First-principles data

Formula; System; Functional; Remark; Result
gas-phase ligand transfer Sb(N(CH3)2)3 + SiH2Cl2 -> Sb(N(CH3)2)2Cl + SiH2ClN(CH3)2; -; PBE0-D3(BJ)//ωB97X-D3(BJ); "not checked against measurements; part of the path wasn't followed, so the barrier may be higher; a lower saddle may exist"; activation enthalpy at 298 K relative to the separated reactants on the singlet surface 3.5 kJ mol⁻¹
In-Ga-O in the amorphous phase (In:Ga at. ratio 2:1); O atom (bonded to 2 In and 1 Ga at 1.85 to 2.14 Å), defect-free, melt-quenched sample 5; r2SCAN; "such values missed their lab check; a learned potential made the glass"; "C_Q (e²qQ/h) of ¹⁷O 5.44 MHz; quadrupolar asymmetry 0.62"